First-principles data

formula	symmetry	case	method	remark	⁹¹Zr anisotropic hyperfine coupling constant b (A∥ = a + 2b) [MHz]
monoclinic ZrO2	P21/c	N on O's site next to Ta on Zr's site, charge -1, spin 1/2, on the O site with 4 Zr at a mean 2.21 Å, about C1 symmetry, nucleus: Zr with 7 O at 2.05 to 2.29 Å, 3.48 Å from the atom with the most spin	PBEsol on HSE06 geometries	hardly checked against measurements for such a metal; the isotropic part lacks core polarization	0.72